DFT results

At the ωB97M-V/SMD//B3LYP-D4 level, the third intermediate in the aqueous oxidation of the Cd-S bond of Cd(OH)(H2O)2-SH (a cluster model of CdS) by Br2 (3 further explicit waters, etchant at 1 mol/L, multistep oxidation; at this point: with the bond whole and a new group other than water on the metal after the oxidant has split) shows a Cd-S WBO (bond to leaving group) of 0.28, a partial charge on the central Cd from IAO population analysis of 1.44 e, an IAO atomic charge on the departing S atom of -0.57 e and a Wiberg bond index of the newly formed Cd–Br bond of 0.29.